First-principles data

The (11-20) surface of ordered In$_{0.5}$Ga$_{1.5}$NAs (space group P3m1, no. 156) (9.1 Å thin film) was studied in HSE06, where its calculated minimum direct band gap equals 0.574 eV.

Within HSE06+D3(BJ), a free-standing 2D crystal of Bi$_{5}$SbSe$_{3}$Te$_{6}$ (space group Cm, no. 8) (1-layer-thick film) is found to have a calculated minimum direct band gap of 1.503 eV.